Computed values

a-InGaZnO₄ (low density, 5.53 g/cc), O atom (neighbours Ga at 1.81 Å (which has 4 O), Ga at 1.86 Å (3 O), In at 2.14 Å (6 O); 3.06 Å from the defect) at an O vacancy (charge 0; the missing O was bonded to 1 Ga and 2 Zn; nearest metals Ga at 1.4 Å, Zn at 1.8 Å, Ga at 2.9 Å, Zn at 3.1 Å and Ga at 3.8 Å) by r²SCAN (remark: such values missed their lab check; a learned potential made the glass) -> ¹⁷O quadrupole coupling C_Q (eQV_zz/h) 5.15 MHz, η (EFG) 0.55
amorphous In-Zn oxide (In:Zn = 1:1), O atom (bonded to 1 In and 3 Zn; 3.05 Å from the defect) at an O vacancy holding one H (charge +1; as H on metal; the missing O was bonded to 3 In and 1 Zn; nearest metals Zn at 1.9 Å, In at 2.2 Å, In at 2.6 Å, In at 2.7 Å and Zn at 2.7 Å) by r²SCAN (remark: such values missed their lab check; a learned potential made the glass) -> ¹⁷O quadrupole coupling C_Q (eQV_zz/h) 4.24 MHz, η (EFG) 0.21